DFT results

1. methylated silica glass (SiCOH) with three Si atoms for every two methyl groups (simulation cell Si<sub>27</sub>C<sub>18</sub>O<sub>45</sub>H<sub>54</sub>), one N2 molecule, guest in the most stable position of one cell, its centre 3.1 Å from the nearest atom of the empty glass, nearest guest–host pair N–H at 2.91 Å: rev-vdW-DF2 on r2SCAN+rVV10 geometries (remark: not checked against measurements; the glass is a bond-switching model) E(host + dissolved gas) − E(host) − E(free gas) -0.20 eV
2. oxygen vacancy in a stack of a-Ta<sub>2</sub>O<sub>5</sub> between two TiN(001) electrodes, 2.1 Å from the outermost atomic plane of the electrode at interface 1, coordinated by 2 Ta and 1 Ti, 8.6×10¹³ cm⁻²: LAK (remark: one site in one model; not checked against measurements) formation energy at the metal gate Fermi level, chemical potential from O<sub>2</sub> molecules 6.10 eV, gettering energy of this site's O into the electrode on an inner N site, the N moving towards the interface or into it (negative if exothermic) 6.65 eV, scavenging energy for moving this site's O into an existing N vacancy in the electrode (negative = favourable) 1.48 eV, O transfer energy from this site to the nearer interface (negative = favourable) 2.67 eV
3. amorphous Si3N4 with 4.3 NH2 and 4.3 NH per nm², (1-ethyl-1,4-cyclohexadiene)(ethylbenzene)ruthenium adsorbed on a full inhibitor layer of acetic acid (bound by AcOH + NH2* → C2H3O2* + NH3; 4.3 per nm²), 1.16 nm² cell: transition-state theory on r2SCAN+rVV10 (remark: not checked against measurements; crowded by its periodic images; one patch of a glass that a learned potential made; the slab has a lower form; with estimated vibrations) Arrhenius activation energy of molecular desorption at 250 °C 0.85 eV, log10 of the prefactor of molecular desorption in s⁻¹ at 250 °C 19.1, log10 of the rate constant for non-dissociative desorption in s⁻¹ at 150 °C 8.9, log10 of the rate constant for non-dissociative desorption in s⁻¹ at 250 °C 10.9, log10 of the rate constant for non-dissociative desorption in s⁻¹ at 350 °C 12.2
4. AlH<sub>2</sub>(a) → AlH(a) + H(a) on the Al-terminated (001) face of θ-CuAl<sub>2</sub>: harmonic transition-state theory on optB88-vdW//rev-vdW-DF2 (remark: the same calculation in rev-vdW-DF2 missed its lab check on barriers; the saddle is mainly another motion than the bond's breaking) log₁₀ of the forward rate constant k<sub>f</sub> (s⁻¹) at 200 °C 8.4, log₁₀ of the forward rate constant k<sub>f</sub> (s⁻¹) at 300 °C 9.3, log₁₀ of the forward rate constant k<sub>f</sub> (s⁻¹) at 400 °C 9.9, log10 of the reverse rate constant in s⁻¹ at 300 °C, per site at unit coverages 10.0
5. reaction Cu(acac)* → Cu(CH3C(O)CHC(CH2)O)* + H* on Cu(111), acac: acetylacetonate: harmonic transition-state theory on optB88-vdW//rev-vdW-DF2 (remark: the same calculation in rev-vdW-DF2 missed its lab check on barriers) log₁₀ of the forward rate constant k<sub>f</sub> (s⁻¹) at 200 °C -0.7, log₁₀ of the forward rate constant k<sub>f</sub> (s⁻¹) at 300 °C 1.5, log₁₀ of the forward rate constant k<sub>f</sub> (s⁻¹) at 400 °C 3.1, log10 of the reverse rate constant in s⁻¹ at 300 °C, per site at unit coverages 7.4
6. gaseous Sb(SiH3)3⁺, doublet, cation of: tris(silyl)antimony: ωB97X-D3(BJ) distance between the central Sb atom and a coordinating Si atom 2.539 Å, angle subtended at Sb by two Si atoms 116 degrees
7. nickel monoaluminide (Pm-3m, No. 221), freestanding [110]-oriented nanowire, 0.61 nm in diameter,, wire stoichiometry Al<sub>5</sub>Ni<sub>5</sub>, 10 atoms in the 1D unit cell: RPBE on rescaled r2SCAN geometries (remark: this method missed its lab check on elements' work functions) electron work function 4.17 eV
8. HfI4 adsorbed on bare CoSi2(111), ending in a Si-Co-Si trilayer, coverage 0.91 per nm², reacted: split into HfI3 (on Co and Si) and I (on Co and Si), 1 Hf-I bond opened: vdW-DF2 (remark: not checked against measurements; other products may be lower) adsorption energy with surface reaction, referenced to the gas-phase molecule (exothermic negative) -0.74 eV